First-principles data

Within r2SCAN, monoclinic CuTi2O2(PO4)2 (No. 14) is found to have a max. phonon frequency of 1206 cm^-1, a highest LO phonon frequency at Γ of 1205 cm^-1, a phonon band centre of 477 cm^-1, a Debye temp. (from avg. phonon frequency) of 916 K, a largest frequency gap in the phonon band structure of 154 cm^-1 and an energy of zero-point lattice vibrations of 88.8 meV per atom. Li2CrF6 (P21/c) was studied in HSE06, where its optical permittivity ε_opt equals 2.42, its refractive index n equals 1.55, its double refraction equals 0.023, its below-gap reflectance equals 0.047 and its electronic polarizability αe equals 7.03 Å³ per formula unit. monoclinic Zn2Ge3O8 (No. 12) (at 600 K) was studied in r2SCAN, where its 50% quantile of the κL-weighted phonon frequency distribution equals 69 cm^-1 and its 90% quantile of the κL-weighted phonon frequency distribution equals 253 cm^-1. hexagonal potassium diselenide (No. 189) was studied in r2SCAN with spin–orbit coupling (remark: The undoped crystal's own electrons and holes change the coefficient by 10 μV/K or more up to 10¹⁹ per cm³ at 900 K, and the second set's often at heavier doping and lower temperature too. Those values, of which some even have their sign reversed, hang on the gap, and on giving electrons and holes the same relaxation time. r2SCAN usually makes a gap too narrow. HSE06 gives these bands a gap of 1.54 eV), where its ni(600 K) equals 1.8e+16 cm⁻³ and its ni(900 K) equals 7.7e+17 cm⁻³. Within r2SCAN, tetragonal Nb2RuPtSn2 (No. 122) (remark: signs depend on the cell's orientation) is found to have a piezoelectric strain coefficient d14 of 14.1 pC/N and a piezoelectric strain coefficient d36 of 16.3 pC/N. Within r2SCAN, orthorhombic strontium zinc oxysulfide (No. 36) (remark: signs depend on the cell's orientation) is found to have a piezoelectric matrix element e15 (stress-charge form) of -0.31 C m⁻², a piezoelectric matrix element e24 (stress-charge form) of -0.38 C m⁻², a piezoelectric matrix element e31 (stress-charge form) of -0.20 C m⁻², a piezoelectric matrix element e32 (stress-charge form) of -0.35 C m⁻² and a piezoelectric matrix element e33 (stress-charge form) of 0.04 C m⁻². CoTaTe2 (P3m1) was studied in r2SCAN+rVV10, where its root-mean-square displacement of Co along one axis at 298 K equals 0.076 Å, its root-mean-square displacement of Ta along one axis at 298 K equals 0.074 Å and its root-mean-square displacement of Te along one axis at 298 K equals 0.082 Å. Within HSE06 with spin–orbit coupling, electrons in Zr3Pd4Bi2Sb2 (I-42m) is found to have a 600 K Seebeck coefficient when doped to 1e+18 carriers per cubic centimeter of -612 uV/K, a 600 K Seebeck coefficient when doped to 1e+19 carriers per cubic centimeter of -420 uV/K, a 600 K Seebeck coefficient when doped to 1e+20 carriers per cubic centimeter of -242 uV/K and a 600 K Seebeck coefficient when doped to 1e+21 carriers per cubic centimeter of -98 uV/K. Within r2SCAN, orthorhombic Sr3V2H2O5 (No. 71) is found to have a specific heat at constant volume at 298 K of 0.491 J g⁻¹ K⁻¹. CsNdO2 (P63/mmc) was studied in r2SCAN, where its mean force-constant self-term for Cs equals 55 N/m, its mean force-constant self-term for Nd equals 187 N/m and its mean force-constant self-term for O equals 99 N/m. rhombohedral Na8CeSi6O18 (No. 166) was studied in r2SCAN (remark: has imaginary modes; without LO-TO splitting), where its highest phonon wavenumber at q = 0 (without LO–TO splitting) equals 1113 cm^-1. Within r2SCAN, La2Al2GeS8 (Cmc21) (at 600 K) is found to have a grain-interior phonon thermal conductivity parallel to a at 100 nm grain size of 1.0 W/(m K), a κL along b in a single 100 nm grain of 0.99 W/(m K) and an intragranular κ_lat along the c axis (grain size 100 nm) of 0.63 W/(m K). tetragonal Zr2Pd2GaBi (No. 122) was studied in r2SCAN, where its largest thickness-shear coupling k² equals 0.3 %, its maximum effective transverse piezoelectric stress constant of a clamped thin film equals 0.20 C m⁻² and its maximum energy harvesting figure of merit equals 0.18 GPa. Within r2SCAN+U and HSE06, MnCrSbF6 (C2/c) is found to have a static k value of 12. AuGaS2 (Cc) was studied in r2SCAN, where its NLO coefficient d_powder equals 18.5 pm/V, its d_max for E(2ω) ∥ E(ω) equals 30.6 pm/V and its nonlinear optical Miller delta δM equals 0.092 pm/V. Electrons in Li3Ag2Ge3 (Pn-3m) was studied in HSE06 with spin–orbit coupling, where its 300 K Seebeck coefficient when doped to 1e+18 carriers per cubic centimeter equals -22 uV/K, its 300 K Seebeck coefficient when doped to 1e+19 carriers per cubic centimeter equals -22 uV/K, its 300 K Seebeck coefficient when doped to 1e+20 carriers per cubic centimeter equals -23 uV/K and its 300 K Seebeck coefficient when doped to 1e+21 carriers per cubic centimeter equals -15 uV/K.